Simulation summary

Calculations on a Ga atom (bonded to 4 O; 3.17 Å from the defect) at an O vacancy holding one H (charge +1; as H on metal; the missing O was bonded to 2 Ga and 1 Zn; nearest metals Ga at 1.7 Å, Zn at 3.0 Å, Ga at 3.0 Å, Ga at 3.2 Å and Ga at 3.5 Å) in amorphous Ga-Zn oxide (Ga:Zn = 2:1) with HSE06 on r2SCAN geometries (remark: such values missed their lab check; a learned potential made the glass; includes a lasting rearrangement of the glass) yield a gallium-71 quadrupolar coupling C_Q of 20.3 MHz.

With ωB97M-V/SMD//B3LYP-D4, we obtain for the second saddle point along the reaction path for Ti–O bond rupture by H<sub>2</sub>SO<sub>4</sub> in water-solvated Ti(OH)<sub>3</sub>-OTi(OH)<sub>3</sub> (cluster model for TiO<sub>2</sub>) (3 further explicit waters, etchant at 1 mol/L, its parts already together, a path on which the metal first binds the new group; at this point: H transfer) a Wiberg index of the scissile Ti–O bond to the leaving group of 0.61, an IAO atomic charge at the Ti centre of 1.48 e and an IAO-derived partial atomic charge on the O being displaced of -0.78 e.

With DD-PBE0 on HSE06 geometries, we obtain for a substitutional nitrogen impurity at the oxygen site neighboring a substitutional nitrogen impurity at the oxygen site in HZO (Pc) (polar orthorhombic phase, Hf and Zr in alternate (001) planes, charge +3, spin 1/2, on the O site with 2 Hf and 1 Zr at a mean 2.11 Å and the O site with 2 Hf and 2 Zr at a mean 2.19 Å, about C1 symmetry, nucleus: O with 1 Hf at 2.01 Å and 2 Zr at 2.05 to 2.13 Å, 2.89 Å from the atom with the most spin) (remark: the sign means little, as η is near 1) a ¹⁷O NQCC of 0.99 MHz.

Calculations on C on Al's site next to Mg on Al's site in alpha-Al2O3 (R-3c) (charge -1, spin 1/2, about C1 symmetry, nucleus: Mg with 6 O at 1.94 to 2.10 Å, part of the defect, 2.96 Å from the atom with the most spin) with HSE06 hybrid DFT yield a ²⁵Mg nuclear quadrupole coupling constant of 7.07 MHz, an electric field gradient asymmetry parameter of 0.46 and a Voronoi atomic spin population ρ of 0.002 electrons.

With r2SCAN meta-GGA, we obtain for H_i in the interfacial region of GeO<sub>2</sub> on Ge(001) (depth 0.3 Å in amorphous GeO<sub>2</sub> measured from interface 1, 1 O bonds in the +1 charge state, 1 Ge bonds in the -1 charge state, E<sub>F</sub> at VBM(Ge), chemical potential from isolated H<sub>2</sub>) (remark: one site in one model; includes a wider rearrangement of the stack; not checked against measurements) an E^f (q = -1) of 0.86 eV.

With PBEsol on HSE06 geometries, we obtain for a substitutional zirconium impurity at the indium site neighboring an oxygen self-interstitial in bixbyite indium(III) oxide (charge 0, spin 1/2, on the In site with 6 O at a mean 2.19 Å, about C1 symmetry, nucleus: O with 3 In at 2.11 to 2.23 Å and 1 Zr at 2.18 Å, 2.49 Å from the atom with the most spin) (remark: this charge is never the stable one) a ¹⁷O A<sub>iso</sub> of -7.35 MHz, an anisotropic ¹⁷O hyperfine coupling constant b (A∥ = a + 2b) of -5.61 MHz and a Voronoi atomic spin population ρ of 0.032 electrons.

With r2SCAN meta-GGA, we obtain for P substituted for Si at the Σ3 (111)[1-10] STGB in cubic fluorite-type NiSi<sub>2</sub> (lowest-energy site, one solute atom per 0.88 nm²) a minimum P-Ni distance from the solute of 2.32 angstrom, a minimum P-Si distance from the solute of 2.34 angstrom, a Bader charge of the P solute of -0.61 e and a Voronoi atomic volume of segregated P of 17.6 Å^3.

With LC-ωPBE-D3(BJ)/SMD//B3LYP-D4, we obtain for Si-N bond breaking in silicon nitride (modeled by the cluster Si(NHSiH<sub>3</sub>)(OH)<sub>2</sub>-NHSiH<sub>3</sub>) by an aqueous etchant of HF plus H<sub>3</sub>PO<sub>4</sub> (1 M pre-complexed etchant, +3 explicit H2O, associative route) (remark: this method missed its lab check) a complexation free energy at 25 °C (reactant complex minus separated reactants) of 10.4 kJ/mol, a Gibbs free energy of the first transition state (Si-F bond formation and H transfer) relative to the separated reactants at 25 °C of 39.6 kJ/mol, a Gibbs energy of the addition intermediate at 25 °C measured from the isolated reactants of -8.5 kJ/mol, a ΔG<sub>TS2</sub> relative to the free reactants (Si-N breaking, T = 25 °C) of 4.1 kJ/mol and a ΔG of the product complex vs. separated reactants (25 °C) of -50.1 kJ/mol.